crystal	symmetry	case	theory	remark	result
Mg8S4Se3Te	P3m1	ε_biax = +2.25% in the (0001) plane	DFT (PBE)	-	hole effective mass mh* harmonically averaged over directions 0.510 mₑ; elastic strain energy 6.824 meV atom⁻¹; half-trace of the in-plane stress tensor (compression negative) 1.860 GPa
Li2TaNbO6	Fm-3m	-	LAK	doubtful	hole effective mass mh* harmonically averaged over directions 1.674 mₑ
Lu2S3	R-3c	+2% uniaxial deformation along [11-20], cell otherwise fixed	DFT (PBEsol)	-	hole effective mass mh* harmonically averaged over directions 0.483 mₑ; elastic strain energy 3.147 meV atom⁻¹; uniaxial stress σ (positive in tension) 2.353 GPa
Y2PF3	Cmmm	at p = 6 GPa	GLLB-SC	-	hole effective mass mh* harmonically averaged over directions 2.453 mₑ
ordered Hf0.5Zr0.5O2	R-3m	-	r2SCAN meta-GGA	-	hole effective mass mh* harmonically averaged over directions 0.716 mₑ
monoclinic Li2ZrO3	C2/c	+1% biaxial strain in the (001) plane	DFT (PBE)	doubtful	hole effective mass mh* harmonically averaged over directions 1.505 mₑ
LiZnNbO4	P4_122	uniaxial strain ε = -0.8% along [001]	vdW-DF-cx	-	hole effective mass mh* harmonically averaged over directions 2.463 mₑ
ScInSe3	Cm	-	DFT (PBEsol)	-	hole effective mass mh* harmonically averaged over directions 0.343 mₑ
CdZnSSe	P3m1	ε_biax = -1.5% in the (11-20) plane	GLLB-SC	-	hole effective mass mh* harmonically averaged over directions 0.416 mₑ
SrAg4CaO4	C2	-	DFT (PBE)	doubtful	hole effective mass mh* harmonically averaged over directions 1.892 mₑ
ordered Sn0.25Ge0.75Se	Pm	-	DFT-LDA	-	hole effective mass mh* harmonically averaged over directions 0.358 mₑ
Ta2O5	Pmm2	-	DFT (PBE)	-	hole effective mass mh* harmonically averaged over directions 1.871 mₑ
Pb2SSe	C2/m	-	rSCAN	doubtful	hole effective mass mh* harmonically averaged over directions 0.141 mₑ
ordered Si0.5Ge2.5N4	Pm	-	vdW-DF2	doubtful	hole effective mass mh* harmonically averaged over directions 7.369 mₑ
CuBiNb2O6	Pmm2	-	DFT (PBEsol)	doubtful: the gap is so narrow that the bands may be inverted	hole effective mass mh* harmonically averaged over directions 0.752 mₑ
K2BrI	P4/mmm	-	DFT (PBE)	doubtful	hole effective mass mh* harmonically averaged over directions 0.937 mₑ
Cd6S3Se2Te	Cm	-1.5% uniaxial deformation along [001], cell otherwise fixed	PBE+D4	-	hole effective mass mh* harmonically averaged over directions 0.261 mₑ
Mg3MnO4	Pm-3m	+1% biaxial strain in the (001) plane	DFT (PBEsol)	doubtful	hole effective mass mh* harmonically averaged over directions 1.378 mₑ
GaAlS3	R-3	-	r2SCAN meta-GGA	-	hole effective mass mh* harmonically averaged over directions 0.652 mₑ
Al6P2As3Sb	Cm	-	r2SCAN meta-GGA	-	hole effective mass mh* harmonically averaged over directions 0.330 mₑ
CaPbHfTiO6	P-42c	-	SCAN	doubtful	hole effective mass mh* harmonically averaged over directions 1.420 mₑ
AgAlSSe	Cc	-	DFT (PBE)	-	hole effective mass mh* harmonically averaged over directions 0.500 mₑ
InSc2AlN4	P-4m2	+0.75% biaxial strain in the (001) plane	DFT (PBEsol)	doubtful	hole effective mass mh* harmonically averaged over directions 7.501 mₑ
Pb2SnTiO6	R3m	-	DFT (PBEsol)	-	hole effective mass mh* harmonically averaged over directions 0.739 mₑ